DFT results

Zn₂HgSiS₅ [P1] / r2SCAN+rVV10 / magnetization M: 0.00 μ_B/atom
LiMgCl3 [R3c] / r2SCAN+rVV10 / density: 2.35 g/cm3 / energy above the convex hull of competing phases: 19 meV/atom / cohesive energy (E_coh): 3.63 eV/atom
NaK₂SbO₄ [P2/c] / r2SCAN / formation enthalpy: -1.75 eV/atom
Hf₃InS₆(101̄) [C2/m] / r2SCAN (remark: on (10−1), next to Hf and S) / r2SCAN H₂(g) dissociative chemisorption barrier: 1.05 eV / activation barrier E_a for H₂(ads) dissociation calculated with the r2SCAN functional: 1.19 eV / r2SCAN saddle-point energy for H₂ dissociation: 1.05 eV / r²SCAN co-adsorption energy of adjacent H₂ fragments: 0.98 eV